Calculated properties

When a C_Al center in ordered Ga0.125Al0.875N [Cm] (ordered alloy, 4b site with 4 N nearest neighbors at an average distance of 1.89 Å, chemical potentials set to those of the pure elements) is calculated with HSE06 (remark: not checked against measurements), the formation energy with Fermi level in mid gap is 6.79 eV, the most stable charge with Fermi level in mid gap is 1 e, the formation energy with Fermi level at valence band top (charge +1) is 4.18 eV, the formation energy with Fermi level at valence band top (charge 0) is 7.94 eV and the formation energy with Fermi level at valence band top (charge -1) is 11.98 eV. We ran RPBE ΔSCF on r²SCAN+rVV10 geometries on a surface Mo atom (bonded to O, H and 10 Mo; 1.2 Å below the adsorbate-free surface's top heavy atom; one of 2 alike) beside adsorbed atomic H on Mo(110), with half a layer of O in threefold hollows (2×1) (coverage 0.89 per nm²) and found that its core-level Mo 3d5/2 binding energy (from the Fermi level, calibrated to one measured line) is 228.01 eV and its core-level Mo 3d5/2 binding-energy shift (relative to the substrate's own line) is 0.11 eV. When C2/m β-Ga2O3 as a free-standing (100) film of 6 cation layers (orientation referred to a 12.2 Å × 3.0 Å × 5.8 Å cell, 2×1 periodic cell, after adsorption of 1 H2O per 35 Å² on each face) is calculated with r²SCAN+rVV10 (remark: not checked against measurements), the mean bond length in cation layer 1 (counted from the surface, mean of both faces) is 1.932 Å, the mean bond length in cation layer 2 (counted from the surface, mean of both faces) is 1.929 Å and the mean bond length in cation layer 3 (counted from the surface, mean of both faces) is 1.931 Å. We ran rev-vdW-DF2 on CH3OH(ads) on Si-terminated MoSi2(112), tetragonal phase (remark: this method missed its lab check on binding energies) and found that its harmonic free energy of adsorption at 10 Pa (200 °C) is 0.50 eV, its harmonic free energy of adsorption at 10 Pa (300 °C) is 0.74 eV and its harmonic free energy of adsorption at 10 Pa (400 °C) is 0.97 eV. When hydrolysis of the Ge–Si bond in the SiGe cluster model GeH(GeH3)(SiH3)-SiH3 by H2O in aqueous solution (3 additional explicit water molecules, pure water, direct pathway without an adduct) is calculated with ωB97M-V/C-PCM//B3LYP-D4 (remark: this method missed its lab check; in ωB97M-V/SMD it lies below a neighboring minimum, so is no barrier from that side), the Gibbs energy of the second transition state relative to the separated reactants (2 H transfers, 25 °C) is 204.0 kJ/mol. When the gas-phase reaction [GaCl2(NH2)]2 → 2 GaCl2(NH2) is calculated with a collision-limit estimate on ωB97M(2)//PBE0-D3(BJ) (remark: not checked against measurements), the log10 of an upper bound on the high-pressure rate constant in s⁻¹ (200 °C) is -4.5, the log10 of an upper bound on the high-pressure rate constant in s⁻¹ (300 °C) is 0.0 and the log10 of an upper bound on the high-pressure rate constant in s⁻¹ (400 °C) is 3.2. When ZnO:Sb (P63mc, [Sb] = 2.6×10²¹ cm⁻³, 6.25% of Zn sites) (periodic array of neutral dopants, at the undoped r2SCAN lattice, site symmetry 1, no spin-orbit coupling) is calculated with r²SCAN (remark: the same calculation in HSE06 missed its lab check; another form is close in energy, and other methods may prefer it; the Fermi level is uncertain), the Fermi level above the valence band edge is 3.070 eV and the rise of the absorption edge is 2.067 eV. When the band of the bend of NH bonded to three Al (the higher in wavenumber of 2 such; 2 modes per cell) at the reacting site before the step N-H* + HfCl4 → N-HfCl3* + HCl on NH2/H-terminated AlN(10-10) (one NH2 on each surface Al, one H on each surface N) (in-plane cell area of 0.9 nm²) is calculated with r²SCAN+rVV10, the harmonic wavenumber of the band's lowest mode is 1000 cm-1 and the harmonic wavenumber of the band's highest mode is 1006 cm-1. We ran r²SCAN+rVV10 on atomic Cl adsorbed on bare bixbyite Y2O3(111) (0.52/nm² coverage) (remark: the gap nearly closes, so it's sensitive to the cell and method) and found that its shortest bond from adsorbate Cl to surface Y is 2.84 Å. When B on Si's site next to interstitial H in β-Si3N4 [P63/m] (net spin 1 μB at charge -1 and 0 μB at charge -2, in a metastable form at charge -1) is calculated with HSE06 (remark: it has rearranged away from the named sites; one charge is never the lowest (negative U); the pair isn't bound at some charges; such values missed their lab check), the emission width at 0 K (electron capture at charge -1) is 0.69 eV. When polar orthorhombic (Pca21) HfO2 with La on 6.25% of the cation sites, Ce on 3.12% of the cation sites and compensating vacancies on 1.56% of the O sites (stress-free, one quasi-random Hf29La2CeO63 cell, single domain, axis 1 the long one and 3 along the polarization as counted from fluorite) is calculated with r²SCAN+rVV10 (remark: not checked against measurements), the piezoelectric constant d33 is -2.7 pm/V, the piezoelectric constant d31 is -2.1 pm/V, the piezoelectric constant d32 is -2.0 pm/V, the piezoelectric constant d15 is -2.7 pm/V, the piezoelectric constant d24 is 6.9 pm/V and the piezoelectric constant d33,f of a clamped film (along c) is -4.06 pm/V. We ran r²SCAN + Boltzmann transport on 4H-Ag [P63/mmc] and found that its electron mean free path at 295 K, as ρλ over the phonon-limited resistivity (along a) is 43.8 nm, its electron mean free path at 295 K, as ρλ over the phonon-limited resistivity (along c) is 47.3 nm, its current-weighted electron mean free path at 295 K (along a) is 45.7 nm and its current-weighted electron mean free path at 295 K (along c) is 48.2 nm.